Q: What does HSE06 (partly with r²SCAN force constants) + T-matrix and Boltzmann transport give for Sn on the Ga site in GaInZnO4 in R3m, no. 160 (ordered model, q = +1, n_def = 1×10²⁰ cm⁻³, without phonon-carrier scattering) (remark: the same calculation in r2SCAN missed its lab check on dopants that give free carriers; the defect's scattering is probably a little low; the real, disordered material conducts heat much less well)?
A: The mode-averaged phonon-defect scattering rate at 0.5 THz with only the interatomic force constants (IFCs) perturbed is 0.0026 ns⁻¹ and the mode-averaged phonon-defect scattering rate at 1 THz with only the interatomic force constants (IFCs) perturbed is 0.041 ns⁻¹.

Task: estimate the HSE06 (partly with r²SCAN force constants) + T-matrix and Boltzmann transport result for Na in an interstitial position in bixbyite In2O3 (+1 charge state, 1 × 10²⁰ defects per cm³, excluding phonon scattering by free carriers) (remark: the same calculation in r2SCAN missed its lab check on dopants that give free carriers; the defect's scattering is probably a little low).
Answer: mode-averaged phonon-defect scattering rate at 0.5 THz with only the interatomic force constants (IFCs) perturbed 0.014 ns⁻¹, mode-averaged phonon-defect scattering rate at 1 THz with only the interatomic force constants (IFCs) perturbed 0.26 ns⁻¹, mode-averaged phonon-defect scattering rate at 1.5 THz with only the interatomic force constants (IFCs) perturbed 1.7 ns⁻¹, mode-averaged phonon-defect scattering rate at 2 THz with only the interatomic force constants (IFCs) perturbed 6.8 ns⁻¹, mode-averaged phonon-defect scattering rate at 3 THz with only the interatomic force constants (IFCs) perturbed 56 ns⁻¹ and mode-averaged phonon-defect scattering rate at 4 THz with only the interatomic force constants (IFCs) perturbed 71 ns⁻¹

Task: estimate the PBEsol (partly with r²SCAN force constants) + T-matrix and Boltzmann transport result for W in an interstitial position in cubic BAs (charge q = 0, n_def = 1×10²⁰ cm⁻³) (remark: the same calculation in r2SCAN missed its lab check; from a small supercell, whose images affect the defect strongly; the force constants are rough).
Answer: mode-averaged phonon-defect scattering rate at 1.5 THz with only the interatomic force constants (IFCs) perturbed 1.8 ns⁻¹, mode-averaged phonon-defect scattering rate at 2 THz with only the interatomic force constants (IFCs) perturbed 8.5 ns⁻¹, mode-averaged phonon-defect scattering rate at 3 THz with only the interatomic force constants (IFCs) perturbed 310 ns⁻¹, mode-averaged phonon-defect scattering rate at 4 THz with only the interatomic force constants (IFCs) perturbed 110 ns⁻¹, mode-averaged phonon-defect scattering rate at 6 THz with only the interatomic force constants (IFCs) perturbed 150 ns⁻¹ and mode-averaged phonon-defect scattering rate at 8 THz with only the interatomic force constants (IFCs) perturbed 120 ns⁻¹

Task: estimate the HSE06 (partly with r²SCAN force constants) + T-matrix and Boltzmann transport result for W on the Ge site in rutile GeO2 (+2 charge state, 1 × 10²⁰ defects per cm³, excluding phonon scattering by free carriers) (remark: the same calculation in r2SCAN missed its lab check on dopants that give free carriers; the defect's scattering is probably a little low).
Answer: mode-averaged phonon-defect scattering rate at 1.5 THz with only the interatomic force constants (IFCs) perturbed 0.69 ns⁻¹, mode-averaged phonon-defect scattering rate at 2 THz with only the interatomic force constants (IFCs) perturbed 62 ns⁻¹, mode-averaged phonon-defect scattering rate at 3 THz with only the interatomic force constants (IFCs) perturbed 12 ns⁻¹, mode-averaged phonon-defect scattering rate at 4 THz with only the interatomic force constants (IFCs) perturbed 54 ns⁻¹, mode-averaged phonon-defect scattering rate at 6 THz with only the interatomic force constants (IFCs) perturbed 75 ns⁻¹ and mode-averaged phonon-defect scattering rate at 8 THz with only the interatomic force constants (IFCs) perturbed 74 ns⁻¹